Calculated properties

InLuO3(001) surface [Pnma, #62], film thickness 10.8 Å; r²SCAN; ionisation energy 6.05 eV
Bi2Pt2HfMg [I-42d, #122]; GGA-PBEsol; length of lattice vector a 6.450 angstrom; lattice parameter c 12.93 angstrom; ρ_calc 12.48 g/cm³; mean distance to the closest neighbouring atom 2.768 angstrom; separation of the closest pair of atoms 2.726 angstrom
GaRuSr4O8 [Cmmm, #65]; BEEF-vdW (remark: not the ground state); E_f -2.35 eV/atom
Ir2Si [Pnma, #62], Cu atom occupying a Si lattice site, 12.5% Cu substitution; HSE; DOS within ~0.4 eV of EF 0.308 states/eV per atom